- Ga5P2As2Sb (Imm2): LDA hole mass (harmonic mean over directions) 0.101 m_e